First-principles data

At the PET-OMAD-S+D3(BJ) (machine-learned potential) level, MoWS$_{2}$Te$_{2}$ in P$\bar{6}$m2 shows a bulk modulus of 78 GPa.